Relaxed structures from a DFT study of these cases, among others:
- a bilayer of MoSiGeN4 (N-Ge-N-Mo-N-Si-N from the bottom) on WSi2N4 in AbBcBbA BcCaCcB stacking; sites lettered from the bottom, anions in capitals, strained to a common lattice
- a bilayer of MoSiGeN4 (N-Ge-N-Mo-N-Si-N from the bottom) on WSi2N4 in AbBcBbA CaAbAaC stacking; sites lettered from the bottom, anions in capitals, strained to a common lattice
- a bilayer of MoSiGeN4 (N-Ge-N-Mo-N-Si-N from the bottom) on WSi2N4 midway between AbBcBbA BcCaCcB and AbBcBbA CaAbAaC stacking; sites lettered from the bottom, anions in capitals, strained to a common lattice
- a bilayer of MoSiGeN4 (N-Ge-N-Mo-N-Si-N from the bottom) on WSi2N4 in AbBcBbA AbBcBbA stacking; sites lettered from the bottom, anions in capitals, strained to a common lattice
- a bilayer of MoSiGeN4 (N-Ge-N-Mo-N-Si-N from the bottom) on WSi2N4 sliding from AbBcBbA BcCaCcB to AbBcBbA CaAbAaC stacking; sites lettered from the bottom, anions in capitals, strained to a common lattice
- a bilayer of MoSiGeN4 (N-Ge-N-Mo-N-Si-N from the bottom) on WSi2N4 with its upper layer shifted 1/6 of the cell's long diagonal from AbBcBbA AbBcBbA stacking; sites lettered from the bottom, anions in capitals, strained to a common lattice
- a bilayer of MoSiGeN4 (N-Ge-N-Mo-N-Si-N from the bottom) on WSi2N4 with its upper layer shifted 5/12 of the cell's long diagonal from AbBcBbA AbBcBbA stacking; sites lettered from the bottom, anions in capitals, strained to a common lattice
- a bilayer of MoSiGeN4 (N-Ge-N-Mo-N-Si-N from the bottom) on WSi2N4 with its upper layer shifted 7/12 of the cell's long diagonal from AbBcBbA AbBcBbA stacking; sites lettered from the bottom, anions in capitals, strained to a common lattice

They can include metastable forms, forms that only their symmetry keeps from distorting, and reference structures, such as a clean host or a free molecule. Many lattices were held, and may come from another functional.

A free-standing sheet (1 Ge, 1 Mo, 8 N, 3 Si and 1 W atoms), relaxed in r2SCAN+rVV10:
14
Lattice="2.5264 -1.4586 0 2.5264 1.4586 0 0 0 32" pbc="T T F"
N 0 0 7.226
Si 1.684 0 7.709
N 1.684 0 9.445
W 3.369 0 10.694
N 1.684 0 11.942
Si 1.684 0 13.677
N 0 0 14.159
N 0 0 17.588
Ge 1.684 0 18.231
N 1.684 0 20.08
Mo 3.369 0 21.315
N 1.684 0 22.553
Si 1.684 0 24.289
N 0 0 24.774

A free-standing sheet (1 Ge, 1 Mo, 8 N, 3 Si and 1 W atoms), relaxed in r2SCAN+rVV10 with the layers' lateral shift held:
14
Lattice="2.5264 -1.4586 0 2.5264 1.4586 0 0 0 32" pbc="T T F"
N 0.009 0 7.344
Si 1.693 0 7.827
N 1.688 0 9.562
W 3.371 0 10.811
N 1.684 0 12.06
Si 1.672 0 13.795
N 5.04 0 14.276
N 0.858 0 17.471
Ge 2.541 0 18.113
N 2.525 0 19.963
Mo 4.207 0 21.197
N 2.521 0 22.436
Si 2.516 0 24.172
N 0.832 0 24.657

A free-standing sheet (1 Ge, 1 Mo, 8 N, 3 Si and 1 W atoms), relaxed in r2SCAN+rVV10:
14
Lattice="2.5264 -1.4586 0 2.5264 1.4586 0 0 0 32" pbc="T T F"
N 0 0 7.489
Si 1.684 0 7.972
N 1.684 0 9.707
W 3.369 0 10.956
N 1.684 0 12.205
Si 1.684 0 13.94
N 0 0 14.42
N 1.684 0 17.327
Ge 3.369 0 17.968
N 3.369 0 19.817
Mo 0 0 21.052
N 3.369 0 22.29
Si 3.369 0 24.027
N 1.684 0 24.511

A free-standing sheet (1 Ge, 1 Mo, 8 N, 3 Si and 1 W atoms), relaxed in r2SCAN+rVV10 with the layers' lateral shift held:
14
Lattice="2.5264 -1.4586 0 2.5264 1.4586 0 0 0 32" pbc="T T F"
N 5.049 0 7.463
Si 1.68 0 7.946
N 1.682 0 9.681
W 3.367 0 10.93
N 1.684 0 12.179
Si 1.69 0 13.914
N 0.006 0 14.394
N 2.099 0 17.353
Ge 3.784 0 17.994
N 3.79 0 19.844
Mo 0.422 0 21.078
N 3.792 0 22.316
Si 3.794 0 24.052
N 2.11 0 24.537

A free-standing sheet (1 Ge, 1 Mo, 8 N, 3 Si and 1 W atoms), relaxed in r2SCAN+rVV10 with the layers' lateral shift held:
14
Lattice="2.5264 -1.4586 0 2.5264 1.4586 0 0 0 32" pbc="T T F"
N 5.052 0 7.435
Si 1.684 0 7.918
N 1.684 0 9.654
W 3.368 0 10.903
N 1.684 0 12.151
Si 1.686 0 13.886
N 0.001 0 14.367
N 2.526 0 17.38
Ge 4.211 0 18.021
N 4.21 0 19.871
Mo 0.842 0 21.105
N 4.211 0 22.344
Si 4.211 0 24.08
N 2.527 0 24.565

A free-standing sheet (1 Ge, 1 Mo, 8 N, 3 Si and 1 W atoms), relaxed in r2SCAN+rVV10 with the layers' lateral shift held:
14
Lattice="2.5264 -1.4586 0 2.5264 1.4586 0 0 0 32" pbc="T T F"
N 0.003 0 7.455
Si 1.687 0 7.938
N 1.685 0 9.673
W 3.369 0 10.922
N 1.684 0 12.171
Si 1.681 0 13.906
N 5.049 0 14.387
N 2.954 0 17.361
Ge 4.638 0 18.002
N 4.631 0 19.851
Mo 1.262 0 21.086
N 4.63 0 22.324
Si 4.628 0 24.06
N 2.944 0 24.545

A free-standing sheet (1 Ge, 1 Mo, 8 N, 3 Si and 1 W atoms), relaxed in r2SCAN+rVV10:
14
Lattice="2.5264 -1.4586 0 2.5264 1.4586 0 0 0 32" pbc="T T F"
N 0 0 7.472
Si 1.684 0 7.955
N 1.684 0 9.691
W 3.369 0 10.94
N 1.684 0 12.188
Si 1.684 0 13.923
N 0 0 14.405
N 3.369 0 17.344
Ge 0 0 17.984
N 0 0 19.834
Mo 1.684 0 21.068
N 0 0 22.307
Si 0 0 24.043
N 3.369 0 24.528

A free-standing sheet (1 Ge, 1 Mo, 8 N, 3 Si and 1 W atoms), relaxed in r2SCAN+rVV10 with the layers' lateral shift held:
14
Lattice="2.5264 -1.4586 0 2.5264 1.4586 0 0 0 32" pbc="T T F"
N 5.044 0 7.341
Si 1.676 0 7.824
N 1.681 0 9.56
W 3.366 0 10.809
N 1.684 0 12.057
Si 1.695 0 13.793
N 0.012 0 14.274
N 4.193 0 17.473
Ge 0.826 0 18.115
N 0.844 0 19.965
Mo 2.531 0 21.199
N 0.848 0 22.438
Si 0.853 0 24.174
N 4.221 0 24.659

A free-standing sheet (1 Ge, 1 Mo, 8 N, 3 Si and 1 W atoms), relaxed in rev-vdW-DF2:
14
Lattice="2.538 -1.4653 0 2.538 1.4653 0 0 0 32" pbc="T T F"
N 0 0 7.18
Si 1.692 0 7.669
N 1.692 0 9.415
W 3.384 0 10.664
N 1.692 0 11.913
Si 1.692 0 13.659
N 0 0 14.148
N 0 0 17.59
Ge 1.692 0 18.249
N 1.692 0 20.112
Mo 3.384 0 21.345
N 1.692 0 22.583
Si 1.692 0 24.329
N 0 0 24.82

A free-standing sheet (1 Ge, 1 Mo, 8 N, 3 Si and 1 W atoms), relaxed in rev-vdW-DF2 with the layers' lateral shift held:
14
Lattice="2.538 -1.4653 0 2.538 1.4653 0 0 0 32" pbc="T T F"
N 0.008 0 7.297
Si 1.7 0 7.786
N 1.696 0 9.532
W 3.386 0 10.781
N 1.692 0 12.03
Si 1.681 0 13.776
N 5.064 0 14.264
N 0.863 0 17.473
Ge 2.554 0 18.132
N 2.536 0 19.995
Mo 4.226 0 21.228
N 2.532 0 22.466
Si 2.527 0 24.213
N 0.835 0 24.703

A free-standing sheet (1 Ge, 1 Mo, 8 N, 3 Si and 1 W atoms), relaxed in rev-vdW-DF2:
14
Lattice="2.538 -1.4653 0 2.538 1.4653 0 0 0 32" pbc="T T F"
N 0 0 7.439
Si 1.692 0 7.928
N 1.692 0 9.674
W 3.384 0 10.923
N 1.692 0 12.172
Si 1.692 0 13.918
N 0 0 14.405
N 1.692 0 17.332
Ge 3.384 0 17.99
N 3.384 0 19.853
Mo 0 0 21.086
N 3.384 0 22.324
Si 3.384 0 24.07
N 1.692 0 24.561

A free-standing sheet (1 Ge, 1 Mo, 8 N, 3 Si and 1 W atoms), relaxed in rev-vdW-DF2 with the layers' lateral shift held:
14
Lattice="2.538 -1.4653 0 2.538 1.4653 0 0 0 32" pbc="T T F"
N 5.072 0 7.414
Si 1.688 0 7.903
N 1.69 0 9.649
W 3.383 0 10.899
N 1.692 0 12.148
Si 1.698 0 13.894
N 0.006 0 14.381
N 2.108 0 17.357
Ge 3.8 0 18.014
N 3.808 0 19.877
Mo 0.425 0 21.111
N 3.809 0 22.348
Si 3.812 0 24.095
N 2.12 0 24.586

A free-standing sheet (1 Ge, 1 Mo, 8 N, 3 Si and 1 W atoms), relaxed in rev-vdW-DF2 with the layers' lateral shift held:
14
Lattice="2.538 -1.4653 0 2.538 1.4653 0 0 0 32" pbc="T T F"
N 5.075 0 7.386
Si 1.691 0 7.875
N 1.691 0 9.621
W 3.384 0 10.87
N 1.692 0 12.12
Si 1.694 0 13.865
N 0.001 0 14.353
N 2.538 0 17.385
Ge 4.23 0 18.043
N 4.23 0 19.905
Mo 0.846 0 21.139
N 4.23 0 22.376
Si 4.23 0 24.123
N 2.538 0 24.614

A free-standing sheet (1 Ge, 1 Mo, 8 N, 3 Si and 1 W atoms), relaxed in rev-vdW-DF2 with the layers' lateral shift held:
14
Lattice="2.538 -1.4653 0 2.538 1.4653 0 0 0 32" pbc="T T F"
N 0.003 0 7.401
Si 1.694 0 7.89
N 1.693 0 9.636
W 3.384 0 10.885
N 1.692 0 12.134
Si 1.689 0 13.88
N 5.072 0 14.368
N 2.968 0 17.37
Ge 4.66 0 18.028
N 4.652 0 19.891
Mo 1.267 0 21.124
N 4.651 0 22.362
Si 4.649 0 24.108
N 2.957 0 24.599

A free-standing sheet (1 Ge, 1 Mo, 8 N, 3 Si and 1 W atoms), relaxed in rev-vdW-DF2:
14
Lattice="2.538 -1.4653 0 2.538 1.4653 0 0 0 32" pbc="T T F"
N 0 0 7.422
Si 1.692 0 7.911
N 1.692 0 9.657
W 3.384 0 10.906
N 1.692 0 12.155
Si 1.692 0 13.901
N 0 0 14.389
N 3.384 0 17.35
Ge 0 0 18.007
N 0 0 19.87
Mo 1.692 0 21.103
N 0 0 22.341
Si 0 0 24.087
N 3.384 0 24.578

A free-standing sheet (1 Ge, 1 Mo, 8 N, 3 Si and 1 W atoms), relaxed in rev-vdW-DF2 with the layers' lateral shift held:
14
Lattice="2.538 -1.4653 0 2.538 1.4653 0 0 0 32" pbc="T T F"
N 5.068 0 7.293
Si 1.684 0 7.782
N 1.689 0 9.528
W 3.382 0 10.777
N 1.692 0 12.026
Si 1.701 0 13.772
N 0.011 0 14.261
N 4.213 0 17.477
Ge 0.83 0 18.135
N 0.848 0 19.999
Mo 2.542 0 21.232
N 0.852 0 22.469
Si 0.856 0 24.216
N 4.24 0 24.707

A free-standing sheet (1 Ge, 1 Mo, 8 N, 3 Si and 1 W atoms), relaxed in optB86b-vdW:
14
Lattice="2.5371 -1.4648 0 2.5371 1.4648 0 0 0 32" pbc="T T F"
N 0 0 7.187
Si 1.691 0 7.679
N 1.691 0 9.425
W 3.383 0 10.675
N 1.691 0 11.924
Si 1.691 0 13.67
N 0 0 14.162
N 0 0 17.579
Ge 1.691 0 18.239
N 1.691 0 20.101
Mo 3.383 0 21.335
N 1.691 0 22.573
Si 1.691 0 24.32
N 0 0 24.813

A free-standing sheet (1 Ge, 1 Mo, 8 N, 3 Si and 1 W atoms), relaxed in optB86b-vdW with the layers' lateral shift held:
14
Lattice="2.5371 -1.4648 0 2.5371 1.4648 0 0 0 32" pbc="T T F"
N 0.009 0 7.299
Si 1.7 0 7.791
N 1.695 0 9.537
W 3.385 0 10.787
N 1.692 0 12.036
Si 1.68 0 13.783
N 5.061 0 14.274
N 0.864 0 17.467
Ge 2.554 0 18.127
N 2.535 0 19.989
Mo 4.224 0 21.223
N 2.531 0 22.46
Si 2.526 0 24.208
N 0.834 0 24.701

A free-standing sheet (1 Ge, 1 Mo, 8 N, 3 Si and 1 W atoms), relaxed in optB86b-vdW:
14
Lattice="2.5371 -1.4648 0 2.5371 1.4648 0 0 0 32" pbc="T T F"
N 0 0 7.439
Si 1.691 0 7.931
N 1.691 0 9.678
W 3.383 0 10.927
N 1.691 0 12.177
Si 1.691 0 13.923
N 0 0 14.413
N 1.691 0 17.328
Ge 3.383 0 17.987
N 3.383 0 19.849
Mo 0 0 21.082
N 3.383 0 22.32
Si 3.383 0 24.067
N 1.691 0 24.561

A free-standing sheet (1 Ge, 1 Mo, 8 N, 3 Si and 1 W atoms), relaxed in optB86b-vdW with the layers' lateral shift held:
14
Lattice="2.5371 -1.4648 0 2.5371 1.4648 0 0 0 32" pbc="T T F"
N 5.07 0 7.416
Si 1.687 0 7.907
N 1.689 0 9.654
W 3.382 0 10.903
N 1.691 0 12.153
Si 1.697 0 13.899
N 0.006 0 14.389
N 2.106 0 17.352
Ge 3.799 0 18.011
N 3.806 0 19.872
Mo 0.425 0 21.106
N 3.808 0 22.344
Si 3.81 0 24.091
N 2.119 0 24.584

A free-standing sheet (1 Ge, 1 Mo, 8 N, 3 Si and 1 W atoms), relaxed in optB86b-vdW with the layers' lateral shift held:
14
Lattice="2.5371 -1.4648 0 2.5371 1.4648 0 0 0 32" pbc="T T F"
N 5.073 0 7.387
Si 1.691 0 7.878
N 1.691 0 9.625
W 3.382 0 10.875
N 1.691 0 12.124
Si 1.693 0 13.87
N 0.001 0 14.361
N 2.537 0 17.38
Ge 4.229 0 18.039
N 4.228 0 19.901
Mo 0.845 0 21.135
N 4.228 0 22.372
Si 4.229 0 24.12
N 2.537 0 24.613

A free-standing sheet (1 Ge, 1 Mo, 8 N, 3 Si and 1 W atoms), relaxed in optB86b-vdW with the layers' lateral shift held:
14
Lattice="2.5371 -1.4648 0 2.5371 1.4648 0 0 0 32" pbc="T T F"
N 0.003 0 7.402
Si 1.694 0 7.894
N 1.692 0 9.64
W 3.383 0 10.89
N 1.691 0 12.139
Si 1.688 0 13.886
N 5.07 0 14.377
N 2.967 0 17.365
Ge 4.658 0 18.024
N 4.65 0 19.886
Mo 1.267 0 21.119
N 4.649 0 22.357
Si 4.647 0 24.104
N 2.956 0 24.598

A free-standing sheet (1 Ge, 1 Mo, 8 N, 3 Si and 1 W atoms), relaxed in optB86b-vdW:
14
Lattice="2.5371 -1.4648 0 2.5371 1.4648 0 0 0 32" pbc="T T F"
N 0 0 7.423
Si 1.691 0 7.914
N 1.691 0 9.661
W 3.383 0 10.91
N 1.691 0 12.16
Si 1.691 0 13.906
N 0 0 14.397
N 3.383 0 17.345
Ge 0 0 18.003
N 0 0 19.865
Mo 1.691 0 21.099
N 0 0 22.337
Si 0 0 24.084
N 3.383 0 24.577

A free-standing sheet (1 Ge, 1 Mo, 8 N, 3 Si and 1 W atoms), relaxed in optB86b-vdW with the layers' lateral shift held:
14
Lattice="2.5371 -1.4648 0 2.5371 1.4648 0 0 0 32" pbc="T T F"
N 5.066 0 7.296
Si 1.683 0 7.787
N 1.688 0 9.534
W 3.381 0 10.783
N 1.691 0 12.033
Si 1.701 0 13.779
N 0.011 0 14.271
N 4.211 0 17.471
Ge 0.828 0 18.131
N 0.848 0 19.992
Mo 2.542 0 21.226
N 0.852 0 22.464
Si 0.857 0 24.211
N 4.239 0 24.704

A free-standing sheet (1 Ge, 1 Mo, 8 N, 3 Si and 1 W atoms), relaxed in LDA:
14
Lattice="2.5158 -1.4525 0 2.5158 1.4525 0 0 0 32" pbc="T T F"
N 0 0 7.191
Si 1.677 0 7.673
N 1.677 0 9.407
W 3.354 0 10.642
N 1.677 0 11.878
Si 1.677 0 13.611
N 0 0 14.093
N 0 0 17.664
Ge 1.677 0 18.305
N 1.677 0 20.15
Mo 3.354 0 21.369
N 1.677 0 22.591
Si 1.677 0 24.325
N 0 0 24.809

A free-standing sheet (1 Ge, 1 Mo, 8 N, 3 Si and 1 W atoms), relaxed in LDA with the layers' lateral shift held:
14
Lattice="2.5158 -1.4525 0 2.5158 1.4525 0 0 0 32" pbc="T T F"
N 0.006 0 7.342
Si 1.683 0 7.824
N 1.68 0 9.557
W 3.356 0 10.793
N 1.677 0 12.028
Si 1.669 0 13.762
N 5.023 0 14.243
N 0.851 0 17.514
Ge 2.527 0 18.155
N 2.514 0 19.999
Mo 4.19 0 21.218
N 2.512 0 22.441
Si 2.508 0 24.175
N 0.831 0 24.659

A free-standing sheet (1 Ge, 1 Mo, 8 N, 3 Si and 1 W atoms), relaxed in LDA:
14
Lattice="2.5158 -1.4525 0 2.5158 1.4525 0 0 0 32" pbc="T T F"
N 0 0 7.527
Si 1.677 0 8.009
N 1.677 0 9.743
W 3.354 0 10.978
N 1.677 0 12.214
Si 1.677 0 13.947
N 0 0 14.427
N 1.677 0 17.33
Ge 3.354 0 17.97
N 3.354 0 19.814
Mo 0 0 21.033
N 3.354 0 22.255
Si 3.354 0 23.989
N 1.677 0 24.473

A free-standing sheet (1 Ge, 1 Mo, 8 N, 3 Si and 1 W atoms), relaxed in LDA with the layers' lateral shift held:
14
Lattice="2.5158 -1.4525 0 2.5158 1.4525 0 0 0 32" pbc="T T F"
N 5.028 0 7.494
Si 1.673 0 7.976
N 1.675 0 9.71
W 3.353 0 10.945
N 1.677 0 12.181
Si 1.682 0 13.914
N 0.005 0 14.394
N 2.09 0 17.363
Ge 3.768 0 18.003
N 3.774 0 19.847
Mo 0.421 0 21.066
N 3.776 0 22.288
Si 3.778 0 24.022
N 2.101 0 24.506

A free-standing sheet (1 Ge, 1 Mo, 8 N, 3 Si and 1 W atoms), relaxed in LDA with the layers' lateral shift held:
14
Lattice="2.5158 -1.4525 0 2.5158 1.4525 0 0 0 32" pbc="T T F"
N 5.031 0 7.459
Si 1.676 0 7.942
N 1.677 0 9.675
W 3.354 0 10.91
N 1.677 0 12.146
Si 1.679 0 13.879
N 0.001 0 14.36
N 2.515 0 17.397
Ge 4.193 0 18.037
N 4.193 0 19.881
Mo 0.838 0 21.101
N 4.193 0 22.323
Si 4.193 0 24.057
N 2.516 0 24.541

A free-standing sheet (1 Ge, 1 Mo, 8 N, 3 Si and 1 W atoms), relaxed in LDA with the layers' lateral shift held:
14
Lattice="2.5158 -1.4525 0 2.5158 1.4525 0 0 0 32" pbc="T T F"
N 0.002 0 7.475
Si 1.679 0 7.957
N 1.678 0 9.691
W 3.355 0 10.926
N 1.677 0 12.161
Si 1.675 0 13.895
N 5.029 0 14.376
N 2.941 0 17.382
Ge 4.618 0 18.022
N 4.611 0 19.866
Mo 1.256 0 21.085
N 4.61 0 22.307
Si 4.609 0 24.041
N 2.932 0 24.525

A free-standing sheet (1 Ge, 1 Mo, 8 N, 3 Si and 1 W atoms), relaxed in LDA:
14
Lattice="2.5158 -1.4525 0 2.5158 1.4525 0 0 0 32" pbc="T T F"
N 0 0 7.501
Si 1.677 0 7.983
N 1.677 0 9.717
W 3.354 0 10.952
N 1.677 0 12.187
Si 1.677 0 13.921
N 0 0 14.402
N 3.354 0 17.356
Ge 0 0 17.996
N 0 0 19.84
Mo 1.677 0 21.059
N 0 0 22.281
Si 0 0 24.015
N 3.354 0 24.499

A free-standing sheet (1 Ge, 1 Mo, 8 N, 3 Si and 1 W atoms), relaxed in LDA with the layers' lateral shift held:
14
Lattice="2.5158 -1.4525 0 2.5158 1.4525 0 0 0 32" pbc="T T F"
N 5.026 0 7.336
Si 1.672 0 7.818
N 1.675 0 9.551
W 3.353 0 10.787
N 1.677 0 12.022
Si 1.684 0 13.756
N 0.008 0 14.237
N 4.181 0 17.52
Ge 0.827 0 18.161
N 0.84 0 20.005
Mo 2.519 0 21.224
N 0.843 0 22.446
Si 0.846 0 24.18
N 4.2 0 24.664

A free-standing sheet (1 Ge, 1 Mo, 8 N, 3 Si and 1 W atoms), relaxed in r2SCAN+rVV10 with the layers' lateral shift held:
14
Lattice="2.5264 -1.4586 0 2.5264 1.4586 0 0 0 32" pbc="T T F"
N 2.526 1.449 7.413
Si 1.684 -0.009 7.896
N 1.684 -0.004 9.631
W 3.368 -0.002 10.88
N 1.684 0 12.129
Si 1.686 0.012 13.864
N 2.527 -1.445 14.345
N 2.527 0.347 17.403
Ge 4.211 0.348 18.044
N 4.21 0.367 19.893
Mo 0.842 0.369 21.128
N 4.211 0.37 22.366
Si 4.211 0.376 24.102
N 2.526 0.376 24.587
